{"compound": "AgBi5Nb4O18 (silver bismuth niobium oxide)", "space_group": "Cm", "method": "r²SCAN", "bulk modulus B [GPa]": 66.5}